Calculated properties

PBEsol ΔSCF on r2SCAN+rVV10 geometries predicts that a P atom (in ClP; bonded to Cl, and to 2 O of the surface) of the adsorbed product of the step O-H* + O-PCl2* → (O)2PCl* + HCl (earlier: PCl3 binds at O-H and loses Cl as HCl) on SiO2 (amorphous, 4.1 surface OH per nm²) (adsorbed at an areal density of 0.69/nm²) (remark: its lab check passed, but had no case like this; one small patch, and a learned potential made the glass; the surface is metastable, as it has a lower form; the product may have lower forms) has a P 2p3/2 binding energy (referenced to the vacuum level of the adsorbate-free surface, calibrated to one measured line) of 139.09 eV.
PBEsol ΔSCF on r2SCAN+rVV10 geometries gives a P atom (in Cl2P; bonded to 2 Cl, and to Ti of the surface) of reacted PCl3 (split into Cl2P (on Ti) and Cl (on Ti)) on bare TiN (100) substrate (adsorbed at an areal density of 0.86/nm²) (remark: its lab check passed, but had no case like this; other products may be lower) a BE(P 2p3/2) relative to the Fermi edge with single-line experimental calibration of 130.26 eV.
HSE06 ΔSCF on r2SCAN+rVV10 geometries predicts that a surface P atom (bonded to In, and to 3 O of the adsorbate; 0.5 Å above the adsorbate-free surface's top heavy atom) beside reacted RuO4 (split into O3Ru (on In and P) and O (on In and P)) on bare InP (110) substrate (adsorbed at an areal density of 0.68/nm²) (remark: its lab check passed, but had no case like this; other products may be lower) has a P 2p3/2 binding energy (referenced to the vacuum level of the adsorbate-free surface, calibrated to one measured line) of 137.35 eV and a ΔBE(P 2p3/2) vs. the substrate peak of 4.01 eV.